Simulation summary

According to PBEsol, wurtzite-type GaN with strontium substituted on 12.5% and zirconium on 12.5% of the cation sites (fully relaxed, single Ga36Sr6Zr6N48 SQS, single domain) (remark: the same calculation in r2SCAN+rVV10 missed its lab check) has a piezoelectric charge constant d33 of 6.8 pm/V, a piezoelectric charge constant d31 of -3.2 pm/V, a piezoelectric charge constant d15 of -4.9 pm/V and a film piezoelectric modulus d33,f under substrate clamping, along c of 4.09 pm/V.

At the PBEsol level, tetragonal (P42/nmc) HfO2 with Al on 6.25% of the cation sites and compensating vacancies on 1.56% of the O sites (clamped to the polar phase's (001) plane at +2% biaxial strain, in its own lowest orientation, one quasi-random Hf30Al2O63 cell) (remark: the same calculation in r2SCAN+rVV10 missed its lab check; the tetragonal cell is distorted, and is tetragonal only on average) shows a mean strain-clamped static permittivity, electronic plus ionic of 31.7, an out-of-plane static dielectric constant (constant strain, c axis in plane) of 36.5, a lowest principal low-frequency permittivity at constant strain, electronic plus ionic of 20.5, a second-largest principal static permittivity at constant strain of 36.6 and a largest principal static dielectric constant at fixed strain of 38.1.

At the rev-vdW-DF2 level, Ru(10-15) with adsorbed CH3C(C)CC(CH2)CH2 shows a net adsorbate charge (Bader partitioning of the electron density) of -1.21 e, a work function shift on adsorption at 1 adsorbate per 1.35 nm² of -0.48 eV and a wavenumber of the stiffest harmonic adsorbate mode of 3043 cm⁻¹.

At the scalar-relativistic r²SCAN level, a homonuclear pair of neutral barium atoms in isolation (lowest-energy spin-unrestricted solution found) (remark: spin-contaminated, so the true ground state's may differ) shows a net unpaired electron count at an internuclear distance of 0.35 Å of 0.00, a net unpaired electron count at an internuclear distance of 0.7 Å of 0.00, a net unpaired electron count at an internuclear distance of 1.6 Å of 0.00, a net unpaired electron count at an internuclear distance of 1.8 Å of 2, a net unpaired electron count at an internuclear distance of 3 Å of 2 and a net unpaired electron count at an internuclear distance of 3.25 Å of 2.

According to DD-RSH-CAM, As on Ga's site in zinc-blende GaSb (F-43m) (remark: a further charge may be stable) has a lowest stable net charge of 0.00 e.

At the rev-vdW-DF2 level, an ordered monolayer of the phosphonic acid C6H7O3P (R-PO(OH)2 → RPO3H* + H*, R = phenyl, H* on a surface anion) on bare monoclinic ZrO2(-111) (4.51 molecules per nm², 2 per cell) shows a mean count of surface attachment bonds of 1.5 per molecule and an average distance from the adsorbate's O to the surface Zr atoms it is bonded to of 2.17 Å.

At the ωB97X-D3(BJ) level, the gas-phase reaction Al(CH3CH(CH3)O)(CH3)2 + Si(OH)(NH2)3 → Al(CH3CH(CH3)O)(OSi(NH2)3)(CH3) + CH4 (second reactant: a molecular model of a silanol on nitride; surface modeled: silicon nitride) shows an entropy of activation at 298 K and 1 bar (singlet pathway, from separated reactants) of -214.2 J/(mol K) and a ZPE(TS) − ΣZPE(isolated reactants) for the singlet path of -2.9 kJ/mol.

According to r2SCAN, one H atom captured in an O vacancy in a-InGaZnO_x (In:Ga:Zn = 3:2:1) (In–H–In bridge in charge state -1, bonds of 1.87 and 2.01 Å, min. H···O separation 2.58 Å) (remark: a learned potential made the glass; this method's wavenumbers just missed their lab check) has a highest H vibrational frequency in the harmonic approximation of 1313 cm⁻¹ and a Bader atomic charge of H of -0.49 e.

At the r²SCAN+rVV10 level, a short-circuited RhAl(110)/HfO2(001)/RhAl(110) capacitor with a ferroelectric Pca2_1 film (t = 8 cation planes, RhAl (CsCl type) strained to film, abrupt, single-domain, P relative to Fm-3m fluorite, planes numbered along +P) (remark: not checked against measurements) shows a mean net Bader charge on the cations of cation layer 1 of 2.53 e, a mean net Bader charge on the cations of cation layer 2 of 2.65 e, a mean net Bader charge on the cations of cation layer 3 of 2.65 e, a mean net Bader charge on the cations of cation layer 4 of 2.65 e, a mean net Bader charge on the cations of cation layer 5 of 2.66 e and a mean net Bader charge on the cations of cation layer 6 of 2.66 e.

According to scalar-relativistic Hartree-Fock, an isolated system of one neutral cobalt atom and one neutral tellurium atom (state: lowest found, energy reference: free atoms) (remark: not checked against measurements) has an interaction potential at an internuclear distance of 2.2 Å of 0.316 eV.

According to transition-state theory on rev-vdW-DF2//r²SCAN+rVV10, bis(ethylbenzene)molybdenum adsorbed on a full inhibitor layer of butanal (bound by butanal → C4H7O* + ½ H2; 5.6 per nm²) on clean TiN(100) (1.78 nm² of surface per supercell) (remark: not checked against measurements; its electronic state is in doubt; with estimated vibrations) has a log10 k_des (k_des in s⁻¹) for desorption of the intact molecule at 150 °C of 12.9.

At the ωB97M-V/SMD//B3LYP-D4 level, the oxidation of the Si-Si bond in the silicon cluster model SiH2(SiH3)-SiH3 by Br2 in aqueous solution (one-step oxidation, [etchant] = 1 M, 3 extra explicit H2O) (remark: this method missed its lab check) shows an E_el(reactant complex) − E_el(separated reactants) of -23.5 kJ/mol, an electronic energy of the transition state relative to the separated reactants (Si-Br forms, Si-O forms, Si-Si breaks and Br-Br breaks) of 42.1 kJ/mol and a relative electronic energy of the product complex (separated reactants set to zero) of -352.0 kJ/mol.